Computed values

We ran PBEsol on rescaled r2SCAN geometries on a freestanding 0.95 nm thick membrane with (100) surface orientation, made of Rh (Fm-3m) (number of atomic layers N = 5) (remark: not checked against measurements) and found that its E − E_bulk per atom at 0 K is 0.502 eV atom⁻¹ and its energy relative to bulk, normalised to the nominal surface area (T = 0 K) is 2.81 J m⁻².
We ran r2SCAN on a free-standing 0.75 nm diameter [111] nanowire of Nb (Im-3m) (7 atoms per repeat) (remark: not checked against measurements; magnetic here, unlike the bulk, perhaps spuriously) and found that its E − E_bulk per atom at 0 K is 1.450 eV atom⁻¹ and its energy relative to bulk, normalised to the nominal surface area (T = 0 K) is 2.39 J m⁻².
We ran RPBE on rescaled r2SCAN geometries on a free-standing 1.35 nm thick (11-20) film of Ru (P63/mmc) (10 atomic layers) (remark: not checked against measurements) and found that its E − E_bulk per atom at 0 K is 0.397 eV atom⁻¹ and its energy relative to bulk, normalised to the nominal surface area (T = 0 K) is 3.11 J m⁻².
When an unsupported Ø 0.86 nm nanowire with [111] axial orientation, made of Mo (Im-3m) (periodic cell containing 10 atoms) is calculated with r2SCAN (remark: not checked against measurements; magnetic here, unlike the bulk, perhaps spuriously), the E − E_bulk per atom at 0 K is 1.509 eV atom⁻¹ and the energy relative to bulk, normalised to the nominal surface area (T = 0 K) is 3.29 J m⁻².
We ran PBEsol on rescaled r2SCAN geometries on a free-standing 0.8 nm diameter [100] nanowire of Mo2N (I41/amd) (18 atoms per repeat, as Mo12N6) (remark: not checked against measurements; partly reconstructed from the ideal cut) and found that its E − E_bulk per atom at 0 K is 0.895 eV atom⁻¹ and its energy relative to bulk, normalised to the nominal surface area (T = 0 K) is 2.44 J m⁻².
When a free-standing 0.44 nm diameter [001] nanowire of PtSi (Pnma) (6 atoms per repeat, as Pt3Si3) is calculated with PBEsol on rescaled r2SCAN geometries (remark: not checked against measurements; partly reconstructed from the ideal cut), the E − E_bulk per atom at 0 K is 1.533 eV atom⁻¹ and the energy relative to bulk, normalised to the nominal surface area (T = 0 K) is 1.81 J m⁻².
When an unsupported Ø 0.44 nm nanowire with [001] axial orientation, made of WSi₂ (I4/mmm) (9 atoms per unit cell, composition W₃Si₆) is calculated with RPBE on rescaled r2SCAN geometries (remark: not checked against measurements; partly reconstructed from the ideal cut), the E − E_bulk per atom at 0 K is 1.589 eV atom⁻¹ and the energy relative to bulk, normalised to the nominal surface area (T = 0 K) is 2.06 J m⁻².
We ran r2SCAN on a freestanding 1.85 nm thick membrane with (010) surface orientation, made of TiSi₂ (Fddd) (thickness of 27 atomic layers, both outermost layers Si, each 0.72 Å from the subsurface Ti layer as cut, lattice parameters ordered a < b < c) (remark: not checked against measurements) and found that its E − E_bulk per atom at 0 K is 0.180 eV atom⁻¹ and its energy relative to bulk, normalised to the nominal surface area (T = 0 K) is 1.91 J m⁻².
When a freestanding 0.21 nm thick membrane with (111) surface orientation, made of Cu (Fm-3m) (1-atomic-layer slab) is calculated with PBEsol on rescaled r2SCAN geometries (remark: not checked against measurements), the E − E_bulk per atom at 0 K is 0.975 eV atom⁻¹ and the energy relative to bulk, normalised to the nominal surface area (T = 0 K) is 1.42 J m⁻².
We ran RPBE on rescaled PBEsol geometries on a free-standing 0.85 nm diameter [110] nanowire of CoAl (Pm-3m) (20 atoms per repeat, as Al10Co10) (remark: not checked against measurements) and found that its E − E_bulk per atom at 0 K is 0.838 eV atom⁻¹ and its energy relative to bulk, normalised to the nominal surface area (T = 0 K) is 2.44 J m⁻².
We ran PBEsol on rescaled r2SCAN geometries on a free-standing 0.54 nm thick (111) film of RhSi (P213) (8 atomic layers, unlike faces with the top one Rh-terminated and cut 0.81 Å above the next Si layer) (remark: not checked against measurements) and found that its E − E_bulk per atom at 0 K is 0.637 eV atom⁻¹ and its energy relative to bulk, normalised to the nominal surface area (T = 0 K) is 2.16 J m⁻².
When an unsupported Ø 0.66 nm nanowire with [110] axial orientation, made of Al (Fm-3m) (periodic cell containing 6 atoms) is calculated with RPBE on rescaled r2SCAN geometries (remark: not checked against measurements), the E − E_bulk per atom at 0 K is 0.575 eV atom⁻¹ and the energy relative to bulk, normalised to the nominal surface area (T = 0 K) is 0.92 J m⁻².
When a freestanding 2.9 nm thick membrane with (100) surface orientation, made of CuAl₂ (I4/mcm) (29 atomic layers, symmetric Al termination, as-cut d_12 = 1.09 Å to the subsurface Al layer) is calculated with PBEsol on rescaled r2SCAN geometries (remark: not checked against measurements), the per-atom excess energy E_exc vs. bulk (0 K, extra atoms vs. Al metal) is 0.081 eV atom⁻¹ and the excess energy per unit nominal surface area at 0 K with metallic aluminum as the reference for surplus atoms is 1.30 J m⁻².
When an unsupported Ø 0.6 nm nanowire with [110] axial orientation, made of TiAl (P4/mmm) (indices of the four-atom cell, 5 atoms per repeat, as Al3Ti2) is calculated with r2SCAN (remark: not checked against measurements; magnetic here, unlike the bulk, perhaps spuriously), the per-atom excess energy E_exc vs. bulk (0 K, extra atoms vs. Al metal) is 1.260 eV atom⁻¹ and the excess energy per unit nominal surface area at 0 K with metallic aluminum as the reference for surplus atoms is 1.89 J m⁻².
When a freestanding 0.76 nm thick membrane with (10-10) surface orientation, made of TaN (P-6m2) (6 atomic layers thick, inequivalent surfaces, Ta termination on top) is calculated with RPBE on rescaled r2SCAN geometries (remark: not checked against measurements), the E − E_bulk per atom at 0 K is 0.440 eV atom⁻¹ and the energy relative to bulk, normalised to the nominal surface area (T = 0 K) is 2.45 J m⁻².
When an unsupported Ø 1.52 nm nanowire with [110] axial orientation, made of RuAl (Pm-3m) (58 atoms per unit cell, composition Al₂₉Ru₂₉) is calculated with PBEsol on rescaled r2SCAN geometries (remark: not checked against measurements), the E − E_bulk per atom at 0 K is 0.627 eV atom⁻¹ and the energy relative to bulk, normalised to the nominal surface area (T = 0 K) is 2.90 J m⁻².
We ran RPBE on rescaled r2SCAN geometries on an unsupported Ø 0.75 nm nanowire with [111] axial orientation, made of PtAl (P2₁3) (26 atoms per unit cell, composition Al₁₃Pt₁₃) (remark: not checked against measurements; partly reconstructed from the ideal cut) and found that its E − E_bulk per atom at 0 K is 0.828 eV atom⁻¹ and its energy relative to bulk, normalised to the nominal surface area (T = 0 K) is 1.68 J m⁻².
We ran RPBE on rescaled r2SCAN geometries on a freestanding 0.68 nm thick membrane with (112) surface orientation, made of NbAs (I4₁md) (6 atomic layers thick, inequivalent surfaces, Nb termination on top) (remark: not checked against measurements) and found that its E − E_bulk per atom at 0 K is 0.523 eV atom⁻¹ and its energy relative to bulk, normalised to the nominal surface area (T = 0 K) is 1.58 J m⁻².
We ran PBEsol on rescaled r2SCAN geometries on an unsupported Ø 1.31 nm nanowire with [111] axial orientation, made of Ag (Fm-3m) (periodic cell containing 55 atoms) (remark: not checked against measurements) and found that its E − E_bulk per atom at 0 K is 0.396 eV atom⁻¹ and its energy relative to bulk, normalised to the nominal surface area (T = 0 K) is 1.23 J m⁻².
We ran r2SCAN on a freestanding 2.23 nm thick membrane with (110) surface orientation, made of NiAl (Pm-3m) (number of atomic layers N = 11) (remark: not checked against measurements) and found that its E − E_bulk per atom at 0 K is 0.117 eV atom⁻¹ and its energy relative to bulk, normalised to the nominal surface area (T = 0 K) is 1.78 J m⁻².
We ran RPBE on rescaled r2SCAN geometries on an unsupported Ø 1.52 nm nanowire with [110] axial orientation, made of RhAl (Pm-3m) (58 atoms per unit cell, composition Al₂₉Rh₂₉) (remark: not checked against measurements) and found that its E − E_bulk per atom at 0 K is 0.461 eV atom⁻¹ and its energy relative to bulk, normalised to the nominal surface area (T = 0 K) is 2.07 J m⁻².
When a free-standing 0.44 nm diameter [111] nanowire of IrAl (Pm-3m) (6 atoms per repeat, as Al3Ir3) is calculated with r2SCAN (remark: not checked against measurements; magnetic here, unlike the bulk, perhaps spuriously), the E − E_bulk per atom at 0 K is 2.058 eV atom⁻¹ and the energy relative to bulk, normalised to the nominal surface area (T = 0 K) is 2.73 J m⁻².
We ran PBEsol on rescaled r2SCAN geometries on an unsupported Ø 1.25 nm nanowire with [110] axial orientation, made of NbP (I4₁md) (36 atoms per unit cell, composition Nb₁₈P₁₈) (remark: not checked against measurements; partly reconstructed from the ideal cut) and found that its E − E_bulk per atom at 0 K is 0.731 eV atom⁻¹ and its energy relative to bulk, normalised to the nominal surface area (T = 0 K) is 2.31 J m⁻².
We ran r2SCAN on an unsupported Ø 0.6 nm nanowire with [010] axial orientation, made of NiSi (Pnma) (8 atoms per unit cell, composition Ni₄Si₄) (remark: not checked against measurements) and found that its E − E_bulk per atom at 0 K is 1.073 eV atom⁻¹ and its energy relative to bulk, normalised to the nominal surface area (T = 0 K) is 2.18 J m⁻².